Crystal  Method  Remark  ΔE_diss(0 K) [eV]
unimolecular gas-phase decomposition of GeCl₂(OH₂) to GeCl₂ + H₂O  CCSD(T)//ωB97X-D3(BJ)  not checked against measurements  0.49